| formula | system | theory | remark | VBM exchange splitting ΔEex (minority − majority) [eV] | CBM spin splitting (minority − majority) [eV] |
|---|---|---|---|---|---|
| Sn-substituted InAlP2 (P-4m2, 6.25% of In atoms replaced, dopant density 6.8×10²⁰ cm⁻³) | chemically ordered alloy, periodic neutral impurities, r2SCAN lattice of the undoped host, spin-orbit coupling neglected | HSE06 on r2SCAN geometries | not checked against measurements; unreliable, as the coarse k-mesh may polarize the carriers falsely; its carriers are neither clearly free nor bound | 0.015 | 0.029 |